With r2SCAN with a full core hole, we obtain for an O atom (of a hydroxyl; neighbours Ga at 1.95 Å (which has 5 O), Zn at 1.97 Å (4 O); H at 0.990 Å; 0.99 Å from the defect) at interstitial H (charge +1; as a hydroxyl; nearest metals Zn at 2.2 Å, Zn at 2.6 Å, Ga at 2.7 Å, Ga at 2.8 Å and In at 2.9 Å) in amorphous 1:2:1 indium-gallium-zinc oxide (broadening of 1 eV, energy axis shifted so the ZnO peak matches experiment) (remark: such values missed their lab check; a learned potential made the glass) a photon energy at which the O K-edge absorption cross section first reaches 0.25 Mb of 533.82 eV, a normalized first moment of the O K-edge XAS spectrum over 528–548 eV of 539.68 eV, a position of the 1st of 2 absorption peaks at the O K edge of 536.4 eV and an energy of the 2nd of 2 maxima in the oxygen K-edge X-ray absorption spectrum of 539.7 eV.
With LAK with a full core hole on r2SCAN geometries, we obtain for a random O atom in amorphous In-Zn mixed oxide with a molar In-to-Zn ratio of 1:3 (pristine structure) (remark: such values missed their lab check; a learned potential made the glass) a 56-site average of the O K-shell photoabsorption threshold E_th (0.25 Mb crossing, 1 eV smearing, calibrated to the experimental ZnO peak position) of 531.80 eV, a 56-site minimum of the O K-shell photoabsorption threshold E_th (0.25 Mb crossing, 1 eV smearing, calibrated to the experimental ZnO peak position) of 530.79 eV, a highest O K-edge XAS onset energy among 56 sites (at a cross section of 0.25 Mb, broadened by 1 eV, aligned to the experimental ZnO peak) of 532.62 eV, an O K-edge NEXAFS onset scatter (1σ, N = 56 sites) of 0.33 eV, an average O K-edge NEXAFS onset energy (13 sites each bonded to 2 In and 2 Zn, 0.25 Mb cross-section criterion, 1 eV broadening, aligned using the experimental ZnO peak) of 531.71 eV and an average O K-edge NEXAFS onset energy (4 sites each bonded to 3 In and 1 Zn, 0.25 Mb cross-section criterion, 1 eV broadening, aligned using the experimental ZnO peak) of 531.67 eV.
Calculations on a hydroxyl's O at interstitial H (charge +1) in amorphous 2:1:1 indium-gallium-zinc oxide with LAK with a full core hole on r2SCAN geometries (remark: such values missed their lab check; a learned potential made the glass; some sites aren't minima in HSE06; some sites include a lasting rearrangement of the glass) yield an onset energy E_onset of the O K absorption edge at 0.25 Mb (average of the 4 sites with a first coordination shell of 1 In, 1 Ga and 1 Zn, 1 eV broadening, calibrated against the measured ZnO peak) of 533.77 eV, an average O K-edge NEXAFS onset energy (3 sites each bonded to 1 In and 2 Zn, 0.25 Mb cross-section criterion, 1 eV broadening, aligned using the experimental ZnO peak) of 533.72 eV, a centroid of the O K-edge X-ray absorption spectrum between 528 and 548 eV, broadened by 1 eV, aligned to the experimental peak of ZnO and averaged over 33 sites of 539.35 eV, a center of gravity of the O K-edge absorption spectrum between 528 and 548 eV (broadened by 1 eV, calibrated against the measured peak of ZnO, lowest of 33 sites) of 538.74 eV, a max E_centroid across 33 sites for O K-edge XAS (528–548 eV, 1 eV broadening, calibrated on the measured ZnO peak) of 540.15 eV and an O K-edge NEXAFS centroid variability between sites (1 SD, n = 33) of 0.33 eV.
Calculations on an O atom (neighbours Zn at 2.11 Å (which has 5 O), Zn at 2.16 Å (4 O), In at 2.17 Å (5 O), In at 2.18 Å (3 O); 2.62 Å from the defect) at an O vacancy (charge 0; the missing O was bonded to 2 In and 1 Zn; nearest metals In at 1.2 Å, In at 2.1 Å, Zn at 2.2 Å, Zn at 3.1 Å and In at 3.4 Å) in amorphous In-Zn mixed oxide with a molar In-to-Zn ratio of 5:1 (broadening of 1 eV, energy axis shifted so the ZnO peak matches experiment) with LAK with a full core hole on r2SCAN geometries (remark: such values missed their lab check; a learned potential made the glass) yield a photon energy at which the O K-edge absorption cross section first reaches 0.25 Mb of 531.03 eV, a normalized first moment of the O K-edge XAS spectrum over 528–548 eV of 538.33 eV, a position of the 1st of 4 absorption peaks at the O K edge of 532.1 eV, an energy of the 2nd of 4 maxima in the oxygen K-edge X-ray absorption spectrum of 535.1 eV, an O K-edge XAS peak energy E_peak (3rd of 4) of 540.9 eV and an O K-edge XANES peak energy (peak 4 of 4) of 545.0 eV.
With r2SCAN with half a core hole, we obtain for an O atom (neighbours Zn at 1.89 Å (which has 4 O), Zn at 1.96 Å (5 O), In at 2.06 Å (5 O)) in amorphous In-Zn mixed oxide with a molar In-to-Zn ratio of 1:1 (pristine, quenched model 5, 1 eV broadening, energies calibrated against the measured ZnO peak) (remark: such values missed their lab check; a learned potential made the glass) a photon energy at which the O K-edge absorption cross section first reaches 0.25 Mb of 531.05 eV, a normalized first moment of the O K-edge XAS spectrum over 528–548 eV of 538.68 eV, a position of the 1st of 3 absorption peaks at the O K edge of 533.7 eV, an energy of the 2nd of 3 maxima in the oxygen K-edge X-ray absorption spectrum of 536.4 eV and an O K-edge XAS peak energy E_peak (3rd of 3) of 542.1 eV.
With LAK with a full core hole on r2SCAN geometries, we obtain for an O atom (neighbours Zn at 2.06 Å (which has 5 O), In at 2.14 Å (5 O), In at 2.17 Å (6 O), In at 2.30 Å (6 O)) in amorphous In-Ga-Zn oxide (In:Ga:Zn = 2:3:1) (defect-free, quenched sample 8, 1 eV broadening, energy scale calibrated to ZnO's measured peak) (remark: such values missed their lab check; a learned potential made the glass) a photon energy at which the O K-edge absorption cross section first reaches 0.25 Mb of 531.75 eV, a normalized first moment of the O K-edge XAS spectrum over 528–548 eV of 538.05 eV, a position of the 1st of 3 absorption peaks at the O K edge of 533.5 eV, an energy of the 2nd of 3 maxima in the oxygen K-edge X-ray absorption spectrum of 538.8 eV and an O K-edge XAS peak energy E_peak (3rd of 3) of 542.5 eV.
Calculations on an O atom (neighbours Ga at 2.07 Å (which has 5 O), In at 2.13 Å (6 O), In at 2.16 Å (6 O), In at 2.27 Å (6 O)) in amorphous 3:2:1 indium-gallium-zinc oxide (pristine, quenched model 7, 1 eV broadening, energies calibrated against the measured ZnO peak) with r2SCAN with half a core hole (remark: such values missed their lab check; a learned potential made the glass) yield a photon energy at which the O K-edge absorption cross section first reaches 0.25 Mb of 531.77 eV, a normalized first moment of the O K-edge XAS spectrum over 528–548 eV of 538.69 eV, a position of the 1st of 2 absorption peaks at the O K edge of 533.9 eV and an energy of the 2nd of 2 maxima in the oxygen K-edge X-ray absorption spectrum of 539.6 eV.
Calculations on an O atom (neighbours Zn at 1.92 Å (which has 4 O), Zn at 1.94 Å (4 O), Zn at 1.99 Å (4 O), Zn at 2.03 Å (4 O)) in amorphous Ga-Zn mixed oxide with a molar Ga-to-Zn ratio of 1:5 (pristine, quenched model 6, 1 eV broadening, energies calibrated against the measured ZnO peak) with r2SCAN with a full core hole (remark: such values missed their lab check; a learned potential made the glass) yield a photon energy at which the O K-edge absorption cross section first reaches 0.25 Mb of 532.47 eV, a normalized first moment of the O K-edge XAS spectrum over 528–548 eV of 538.42 eV, a position of the 1st of 3 absorption peaks at the O K edge of 534.8 eV, an energy of the 2nd of 3 maxima in the oxygen K-edge X-ray absorption spectrum of 537.0 eV and an O K-edge XAS peak energy E_peak (3rd of 3) of 542.5 eV.
With LAK with a full core hole on r2SCAN geometries, we obtain for an O atom (neighbours In at 2.12 Å (which has 5 O), In at 2.12 Å (6 O), Ga at 2.13 Å (5 O), In at 2.20 Å (6 O)) in amorphous In-Ga mixed oxide with a molar In-to-Ga ratio of 1:2 (pristine, quenched model 5, 1 eV broadening, energies calibrated against the measured ZnO peak) (remark: such values missed their lab check; a learned potential made the glass) a photon energy at which the O K-edge absorption cross section first reaches 0.25 Mb of 531.57 eV, a normalized first moment of the O K-edge XAS spectrum over 528–548 eV of 538.54 eV, a position of the 1st of 4 absorption peaks at the O K edge of 533.0 eV, an energy of the 2nd of 4 maxima in the oxygen K-edge X-ray absorption spectrum of 535.7 eV, an O K-edge XAS peak energy E_peak (3rd of 4) of 537.7 eV and an O K-edge XANES peak energy (peak 4 of 4) of 540.6 eV.
With r2SCAN with half a core hole, we obtain for an O atom (neighbours Zn at 1.93 Å (which has 5 O), Zn at 2.02 Å (4 O), Zn at 2.09 Å (5 O), In at 2.17 Å (6 O)) in amorphous 2:1:3 indium-gallium-zinc oxide (pristine, quenched model 4, 1 eV broadening, energies calibrated against the measured ZnO peak) (remark: such values missed their lab check; a learned potential made the glass) a photon energy at which the O K-edge absorption cross section first reaches 0.25 Mb of 531.83 eV, a normalized first moment of the O K-edge XAS spectrum over 528–548 eV of 538.52 eV and an O K-edge NEXAFS peak energy (sole peak) of 537.8 eV.
Calculations on an O atom (neighbours Ga at 1.86 Å (which has 4 O), Ga at 1.89 Å (4 O), Ga at 1.98 Å (4 O); 1.81 Å from the defect) at an O vacancy (charge +2; the missing O was bonded to 3 Ga; nearest metals Ga at 1.8 Å, Ga at 2.4 Å, Ga at 2.6 Å, Ga at 2.9 Å and Ga at 3.3 Å) in amorphous Ga-Zn oxide (Ga:Zn = 5:1) (1 eV broadening, energy scale calibrated to ZnO's measured peak) with r2SCAN with half a core hole (remark: such values missed their lab check; a learned potential made the glass; includes a lasting rearrangement of the glass) yield a photon energy at which the O K-edge absorption cross section first reaches 0.25 Mb of 532.90 eV, a normalized first moment of the O K-edge XAS spectrum over 528–548 eV of 539.12 eV, a position of the 1st of 3 absorption peaks at the O K edge of 535.3 eV, an energy of the 2nd of 3 maxima in the oxygen K-edge X-ray absorption spectrum of 539.4 eV and an O K-edge XAS peak energy E_peak (3rd of 3) of 544.3 eV.
Calculations on an O atom (neighbours Zn at 1.88 Å (which has 4 O), Zn at 1.99 Å (5 O), Zn at 2.03 Å (5 O), Zn at 2.13 Å (5 O)) in amorphous In-Zn oxide (In:Zn = 1:5) (defect-free, quenched sample 4, 1 eV broadening, energy scale calibrated to ZnO's measured peak) with r2SCAN with a full core hole (remark: such values missed their lab check; a learned potential made the glass) yield a photon energy at which the O K-edge absorption cross section first reaches 0.25 Mb of 531.54 eV, a normalized first moment of the O K-edge XAS spectrum over 528–548 eV of 538.64 eV, a position of the 1st of 3 absorption peaks at the O K edge of 534.7 eV, an energy of the 2nd of 3 maxima in the oxygen K-edge X-ray absorption spectrum of 537.2 eV and an O K-edge XAS peak energy E_peak (3rd of 3) of 539.5 eV.
With r2SCAN with half a core hole, we obtain for an O atom (of a hydroxyl; neighbours Zn at 1.98 Å (which has 4 O), Zn at 2.15 Å (5 O), In at 2.33 Å (6 O); H at 0.983 Å; 0.98 Å from the defect) at interstitial H (charge +1; as a hydroxyl; nearest metals Zn at 2.4 Å, Zn at 2.4 Å, Zn at 2.5 Å, In at 2.8 Å and Ga at 2.8 Å) in amorphous In-Ga-Zn oxide (In:Ga:Zn = 1:3:6) (1 eV broadening, energy scale calibrated to ZnO's measured peak) (remark: such values missed their lab check; a learned potential made the glass; includes a lasting rearrangement of the glass) a photon energy at which the O K-edge absorption cross section first reaches 0.25 Mb of 533.71 eV, a normalized first moment of the O K-edge XAS spectrum over 528–548 eV of 539.90 eV, a position of the 1st of 2 absorption peaks at the O K edge of 535.6 eV and an energy of the 2nd of 2 maxima in the oxygen K-edge X-ray absorption spectrum of 539.5 eV.
With r2SCAN with half a core hole, we obtain for an O atom (neighbours Zn at 1.91 Å (which has 4 O), Zn at 1.91 Å (4 O), In at 2.07 Å (6 O)) in amorphous In-Ga-Zn oxide (In:Ga:Zn = 2:1:2) (defect-free, quenched sample 7, 1 eV broadening, energy scale calibrated to ZnO's measured peak) (remark: such values missed their lab check; a learned potential made the glass) a photon energy at which the O K-edge absorption cross section first reaches 0.25 Mb of 531.23 eV, a normalized first moment of the O K-edge XAS spectrum over 528–548 eV of 538.47 eV, a position of the 1st of 3 absorption peaks at the O K edge of 535.1 eV, an energy of the 2nd of 3 maxima in the oxygen K-edge X-ray absorption spectrum of 538.1 eV and an O K-edge XAS peak energy E_peak (3rd of 3) of 546.1 eV.
Calculations on an O atom (neighbours Ga at 1.87 Å (which has 4 O), Zn at 1.96 Å (4 O), Zn at 2.02 Å (4 O), Zn at 2.07 Å (4 O)) in amorphous InGaZnO4 of low density (5.53 g/cm³) (defect-free, quenched sample 7, 1 eV broadening, energy scale calibrated to ZnO's measured peak) with r2SCAN with half a core hole (remark: such values missed their lab check; a learned potential made the glass) yield a photon energy at which the O K-edge absorption cross section first reaches 0.25 Mb of 532.86 eV, a normalized first moment of the O K-edge XAS spectrum over 528–548 eV of 539.12 eV, a position of the 1st of 2 absorption peaks at the O K edge of 535.5 eV and an energy of the 2nd of 2 maxima in the oxygen K-edge X-ray absorption spectrum of 546.7 eV.
With r2SCAN with half a core hole, we obtain for the mean spectrum of 8 random O atoms in amorphous In-Ga mixed oxide with a molar In-to-Ga ratio of 3:1 (pristine, quenched model 5, 1 eV broadening, energies calibrated against the measured ZnO peak) (remark: such values missed their lab check; a learned potential made the glass) a photon energy at which the O K-edge absorption cross section first reaches 0.25 Mb of 531.69 eV, a normalized first moment of the O K-edge XAS spectrum over 528–548 eV of 538.57 eV, a position of the 1st of 2 absorption peaks at the O K edge of 534.0 eV and an energy of the 2nd of 2 maxima in the oxygen K-edge X-ray absorption spectrum of 537.0 eV.
With LAK with a full core hole on r2SCAN geometries, we obtain for an O atom (neighbours Ga at 1.89 Å (which has 4 O), Ga at 1.90 Å (4 O), Ga at 2.00 Å (5 O)) in amorphous Ga-Zn mixed oxide with a molar Ga-to-Zn ratio of 2:1 (pristine, quenched model 7, 1 eV broadening, energies calibrated against the measured ZnO peak) (remark: such values missed their lab check; a learned potential made the glass) a photon energy at which the O K-edge absorption cross section first reaches 0.25 Mb of 532.70 eV, a normalized first moment of the O K-edge XAS spectrum over 528–548 eV of 538.47 eV, a position of the 1st of 3 absorption peaks at the O K edge of 534.0 eV, an energy of the 2nd of 3 maxima in the oxygen K-edge X-ray absorption spectrum of 537.1 eV and an O K-edge XAS peak energy E_peak (3rd of 3) of 540.2 eV.
With r2SCAN with a full core hole, we obtain for an O atom (neighbours Zn at 1.92 Å (which has 4 O), In at 2.07 Å (6 O), In at 2.09 Å (5 O)) in amorphous In-Zn oxide (In:Zn = 2:1) (defect-free, quenched sample 4, 1 eV broadening, energy scale calibrated to ZnO's measured peak) (remark: such values missed their lab check; a learned potential made the glass) a photon energy at which the O K-edge absorption cross section first reaches 0.25 Mb of 531.24 eV, a normalized first moment of the O K-edge XAS spectrum over 528–548 eV of 538.41 eV, a position of the 1st of 3 absorption peaks at the O K edge of 532.9 eV, an energy of the 2nd of 3 maxima in the oxygen K-edge X-ray absorption spectrum of 537.7 eV and an O K-edge XAS peak energy E_peak (3rd of 3) of 543.5 eV.
Calculations on an O atom (neighbours Ga at 1.85 Å (which has 4 O), Zn at 1.89 Å (4 O), In at 2.05 Å (5 O); 3.82 Å from the defect) at an O vacancy (charge +2; the missing O was bonded to 1 In and 2 Ga; nearest metals Ga at 1.7 Å, Ga at 2.1 Å, In at 2.8 Å, Zn at 3.0 Å and Ga at 3.4 Å) in amorphous 1:4:1 indium-gallium-zinc oxide (broadening of 1 eV, energy axis shifted so the ZnO peak matches experiment) with r2SCAN with half a core hole (remark: such values missed their lab check; a learned potential made the glass) yield a photon energy at which the O K-edge absorption cross section first reaches 0.25 Mb of 531.59 eV, a normalized first moment of the O K-edge XAS spectrum over 528–548 eV of 539.28 eV, a position of the 1st of 5 absorption peaks at the O K edge of 534.6 eV, an energy of the 2nd of 5 maxima in the oxygen K-edge X-ray absorption spectrum of 537.6 eV, an O K-edge XAS peak energy E_peak (3rd of 5) of 540.3 eV and an O K-edge XANES peak energy (peak 4 of 5) of 542.6 eV.
With r2SCAN with a full core hole, we obtain for an O atom (neighbours In at 2.07 Å (which has 4 O), In at 2.14 Å (5 O), In at 2.17 Å (5 O); 2.42 Å from the defect) at an O vacancy (charge 0; the missing O was bonded to 4 In; nearest metals In at 1.8 Å, In at 2.0 Å, In at 2.4 Å, In at 2.7 Å and In at 3.9 Å) in amorphous 10:1:1 indium-gallium-zinc oxide (broadening of 1 eV, energy axis shifted so the ZnO peak matches experiment) (remark: such values missed their lab check; a learned potential made the glass) a photon energy at which the O K-edge absorption cross section first reaches 0.25 Mb of 530.80 eV, a normalized first moment of the O K-edge XAS spectrum over 528–548 eV of 538.01 eV, a position of the 1st of 4 absorption peaks at the O K edge of 532.6 eV, an energy of the 2nd of 4 maxima in the oxygen K-edge X-ray absorption spectrum of 536.8 eV, an O K-edge XAS peak energy E_peak (3rd of 4) of 538.2 eV and an O K-edge XANES peak energy (peak 4 of 4) of 539.9 eV.
With r2SCAN with a full core hole, we obtain for an O atom (of a hydroxyl; neighbours Ga at 1.95 Å (which has 5 O), In at 2.16 Å (5 O); H at 0.975 Å; 0.98 Å from the defect) at interstitial H (charge +1; as a hydroxyl; nearest metals Ga at 2.4 Å, Ga at 2.4 Å, In at 2.8 Å, In at 2.9 Å and Ga at 3.0 Å) in amorphous In-Ga mixed oxide with a molar In-to-Ga ratio of 1:1 (broadening of 1 eV, energy axis shifted so the ZnO peak matches experiment) (remark: such values missed their lab check; a learned potential made the glass; includes a lasting rearrangement of the glass) a photon energy at which the O K-edge absorption cross section first reaches 0.25 Mb of 533.36 eV, a normalized first moment of the O K-edge XAS spectrum over 528–548 eV of 539.62 eV, a position of the 1st of 2 absorption peaks at the O K edge of 535.1 eV and an energy of the 2nd of 2 maxima in the oxygen K-edge X-ray absorption spectrum of 540.3 eV.
Calculations on an O atom (neighbours Zn at 1.98 Å (which has 5 O), In at 2.06 Å (5 O), In at 2.11 Å (5 O)) in amorphous 4:1:1 indium-gallium-zinc oxide (defect-free melt-quenched model 7, after rearrangement to a lower-energy configuration, 1 eV broadening, energies calibrated against the measured peak of ZnO) with r2SCAN with half a core hole (remark: such values missed their lab check; a learned potential made the glass) yield a photon energy at which the O K-edge absorption cross section first reaches 0.25 Mb of 531.13 eV, a normalized first moment of the O K-edge XAS spectrum over 528–548 eV of 538.47 eV, a position of the 1st of 3 absorption peaks at the O K edge of 534.4 eV, an energy of the 2nd of 3 maxima in the oxygen K-edge X-ray absorption spectrum of 537.5 eV and an O K-edge XAS peak energy E_peak (3rd of 3) of 543.9 eV.
With r2SCAN with half a core hole, we obtain for an O atom (of a hydroxyl; neighbours Ga at 1.87 Å (which has 4 O), In at 2.19 Å (5 O); H at 0.999 Å; 1.0 Å from the defect) at interstitial H (charge +1; as a hydroxyl; nearest metals Ga at 2.4 Å, In at 2.6 Å, Ga at 2.7 Å, Ga at 2.9 Å and Ga at 3.0 Å) in amorphous In-Ga mixed oxide with a molar In-to-Ga ratio of 1:5 (broadening of 1 eV, energy axis shifted so the ZnO peak matches experiment) (remark: such values missed their lab check; a learned potential made the glass) a photon energy at which the O K-edge absorption cross section first reaches 0.25 Mb of 533.66 eV, a normalized first moment of the O K-edge XAS spectrum over 528–548 eV of 540.37 eV, a position of the 1st of 3 absorption peaks at the O K edge of 535.8 eV, an energy of the 2nd of 3 maxima in the oxygen K-edge X-ray absorption spectrum of 541.0 eV and an O K-edge XAS peak energy E_peak (3rd of 3) of 546.0 eV.
With LAK with a full core hole on r2SCAN geometries, we obtain for an O atom (neighbours Ga at 1.88 Å (which has 4 O), Ga at 1.92 Å (4 O), Ga at 1.98 Å (4 O); 1.92 Å from the defect) at an O vacancy (charge +2; the missing O was bonded to 2 Ga and 2 Zn; nearest metals Ga at 1.8 Å, Ga at 2.4 Å, Zn at 2.5 Å, Zn at 2.8 Å and Zn at 2.8 Å) in amorphous Ga-Zn mixed oxide with a molar Ga-to-Zn ratio of 1:1 (broadening of 1 eV, energy axis shifted so the ZnO peak matches experiment) (remark: such values missed their lab check; a learned potential made the glass; includes a lasting rearrangement of the glass) a photon energy at which the O K-edge absorption cross section first reaches 0.25 Mb of 532.49 eV, a normalized first moment of the O K-edge XAS spectrum over 528–548 eV of 538.41 eV, a position of the 1st of 3 absorption peaks at the O K edge of 533.6 eV, an energy of the 2nd of 3 maxima in the oxygen K-edge X-ray absorption spectrum of 535.2 eV and an O K-edge XAS peak energy E_peak (3rd of 3) of 541.1 eV.
With r2SCAN with half a core hole, we obtain for an O atom (neighbours Ga at 1.86 Å (which has 4 O), Ga at 1.88 Å (5 O), Zn at 2.04 Å (5 O), Ga at 2.31 Å (5 O)) in amorphous 4:2:3 indium-gallium-zinc oxide (pristine, quenched model 6, 1 eV broadening, energies calibrated against the measured ZnO peak) (remark: such values missed their lab check; a learned potential made the glass) a photon energy at which the O K-edge absorption cross section first reaches 0.25 Mb of 533.00 eV, a normalized first moment of the O K-edge XAS spectrum over 528–548 eV of 539.37 eV, a position of the 1st of 2 absorption peaks at the O K edge of 535.9 eV and an energy of the 2nd of 2 maxima in the oxygen K-edge X-ray absorption spectrum of 539.6 eV.
Calculations on an O atom (neighbours Ga at 1.96 Å (which has 5 O), Zn at 2.08 Å (5 O), In at 2.15 Å (6 O), In at 2.18 Å (5 O)) in amorphous In-Ga-Zn oxide (In:Ga:Zn = 1:1:2) (defect-free, quenched sample 7, 1 eV broadening, energy scale calibrated to ZnO's measured peak) with LAK with a full core hole on r2SCAN geometries (remark: such values missed their lab check; a learned potential made the glass) yield a photon energy at which the O K-edge absorption cross section first reaches 0.25 Mb of 531.67 eV, a normalized first moment of the O K-edge XAS spectrum over 528–548 eV of 538.88 eV, a position of the 1st of 2 absorption peaks at the O K edge of 533.8 eV and an energy of the 2nd of 2 maxima in the oxygen K-edge X-ray absorption spectrum of 538.8 eV.